Task: estimate the r²SCAN ΔSCF on r²SCAN+rVV10 geometries result for a surface In atom (bonded to 4 O, and to Cl of the adsorbate; 1.4 Å below the adsorbate-free surface's top heavy atom) beside intact adsorbed Si2Cl6 on amorphous InGaZnO4 with 6.9 OH per nm² (coverage 0.86 per nm²) (remark: its lab check passed, but had no case like this; one small patch, and a learned potential made the glass; the surface is metastable, as it has a lower form; at best metastable, as a reacted form is lower; a bond of the surface opens).
Answer: In 3d5/2 relative binding energy (substrate line set to zero) 1.11 eV, initial-state contribution to the In 3d5/2 core-level shift relative to the substrate peak 1.01 eV and final-state term of ΔEB(In 3d5/2) relative to the substrate peak 0.10 eV

Q: What does PBEsol ΔSCF on r²SCAN+rVV10 geometries give for a surface In atom (bonded to 5 O, and to N of the adsorbate; 1.2 Å below the adsorbate-free surface's top heavy atom) beside the adsorbed product of the step OH* + aniline → NHPh* + H2O on hydroxylated cubic bixbyite In2O3(111) (3.4 bridging OH/nm²) (coverage 0.56 × 10¹⁴ cm⁻²) (remark: the product may have lower forms)?
A: The In 3d5/2 relative binding energy (substrate line set to zero) is 0.12 eV.